{"formula": "GaB3As2PSb", "sg": "Cm", "xc": "PET-OMat-S (machine-learned potential)", "Debye temperature from elastic wave velocities [K]": 483.5}
{"formula": "Rb2SnF2Cl4", "sg": "C2/m", "xc": "HSE", "D_calc [g/cc]": 3.038, "⟨d_NN⟩ [angstrom]": 2.376, "a [angstrom]": 12.30, "lattice parameter b [angstrom]": 7.227, "cell parameter along the c axis [angstrom]": 7.219, "conventional-cell β [deg]": 126.9}
{"formula": "MnHfF6", "sg": "R-3", "xc": "GGA-PBEsol", "remark": "without LO-TO splitting", "maximum zone-center phonon frequency (no LO-TO splitting) [cm^-1]": 640}
{"formula": "Cu2SiS3", "sg": "Cmc21", "case": "uniaxial strain ε = -2% along [100]", "xc": "SevenNet-l3i5 (machine-learned potential)", "energy difference ΔE with respect to the unstrained lattice [meV/atom]": 1.786, "tension-positive uniaxial stress [GPa]": -1.590}
{"formula": "BaSr5SSe3Te2", "sg": "Cm", "case": "uniaxial strain ε = -2.4% along [100]", "xc": "HSE", "computed electronic band gap [eV]": 2.59}
{"formula": "Ba4P2O", "sg": "Cmce", "case": "(001)-plane biaxial strain: +1%", "xc": "r²SCAN", "average volume per atom [Å³/atom]": 32.2}
{"formula": "TaRuNiAl", "sg": "P4mm", "xc": "MACE-MPA-0 (machine-learned potential)", "remark": "doubtful: it relaxed to a cell whose proportions differ from the given one's by over 8%", "ΔE_f [eV atom⁻¹]": -0.50}
{"formula": "vanadium monohydride", "sg": "Cccm", "case": "same cell size and shape as TaH", "xc": "GGA-PBEsol", "DOS within ~0.2 eV of E_F [states/eV per atom]": 0.498, "⟨v_F⟩ [10⁵ m/s]": 3.113, "orientationally averaged unscreened plasma frequency [eV]": 3.923, "mean ρ_0 × λ over crystal directions [10⁻¹⁶ Ω m²]": 12.36}